LaAsO4 (P21/c): theory against experiment

Formation energy
- calculated, r2SCAN+rVV10: -2.544 eV/atom
- expt.: -1556.9 kJ/mol, or -2.6894 eV/atom (formation enthalpy, 298 K)